Q: What does rev-vdW-DF2 give for Al(CH₃)₃(ads) → Al(CH₃)₂(ads) + CH₃(ads) on Al₃Ta(110) (Al termination, Al precoverage 17.2 nm⁻²) (A = 1.4 nm²) (remark: the surface itself rearranges)?
A: The stretched Al-C bond length in the TS geometry (bond breaking) is 3.03 angstrom, the magnitude of the imaginary vibrational wavenumber at the saddle point, slab kept rigid is 46 cm^-1, the Bader charge on the adsorbate in the transition state (net) is -0.29 e and the ΔE_ZPE‡ for the forward reaction is 0.00 eV.

Task: estimate the rev-vdW-DF2 result for the surface reaction AlH(CH₃)₂Cl* → AlH(CH₃)Cl* + CH₃* on η2 CuAl(001) (Al/Cu termination, b < c < a setting).
Answer: stretched Al-C bond length in the TS geometry (bond breaking) 2.61 angstrom, magnitude of the imaginary vibrational wavenumber at the saddle point, slab kept rigid 101 cm^-1, Bader charge on the adsorbate in the transition state (net) -1.17 e and ΔE_ZPE‡ for the forward reaction 0.00 eV